Computed values

According to r2SCAN meta-GGA, CaPtAl (space group Pnma) has a mass density of 7.29 g cm⁻³, a cohesive energy per atom of 4.82 eV atom⁻¹ and a DOS(E_F) of 0.421 per eV per atom.
According to r2SCAN meta-GGA, pyrite-type IrS2 has a mass density of 9.10 g cm⁻³, a ΔE vs. competing phases of 117 meV atom⁻¹, a cohesive energy per atom of 4.75 eV atom⁻¹ and a DOS(E_F) of 0.45 per eV per atom. In the lab, IrS2 (Pnma) shows a density of 8.43 g/cm³ (300 K) and a cohesive energy of 4.77 eV per atom.
At the GGA-PBE level, ZrCuSn (space group F-43m) shows a mass density of 7.48 g cm⁻³, a ΔE vs. competing phases of 93 meV atom⁻¹, a cohesive energy per atom of 4.60 eV atom⁻¹ and a DOS(E_F) of 0.56 per eV per atom.
At the r2SCAN+rVV10 level, PbTiO3 (space group Cmcm) shows a mass density of 8.24 g cm⁻³, a ΔE vs. competing phases of 16 meV atom⁻¹ and a cohesive energy per atom of 5.90 eV atom⁻¹. As measured, PbTiO3 (P4mm) has a density of 7.9 g/cm³ (single crystal).
According to r2SCAN meta-GGA, SrIn2P2 (space group R-3m) has a mass density of 4.76 g cm⁻³, a ΔE vs. competing phases of -69 meV atom⁻¹ and a cohesive energy per atom of 3.46 eV atom⁻¹.
According to r2SCAN meta-GGA, Li2ZrTl (space group Fm-3m) has a mass density of 7.28 g cm⁻³, a cohesive energy per atom of 2.75 eV atom⁻¹ and a DOS(E_F) of 0.325 per eV per atom.
At the r2SCAN+rVV10 level, Pb2(BO3)F (space group P321) shows a mass density of 7.74 g cm⁻³, a ΔE vs. competing phases of 48 meV atom⁻¹ and a cohesive energy per atom of 5.17 eV atom⁻¹.
According to r2SCAN+rVV10, LiTlTe (space group Pnma) has a mass density of 6.93 g cm⁻³, a ΔE vs. competing phases of 17 meV atom⁻¹ and a cohesive energy per atom of 2.90 eV atom⁻¹.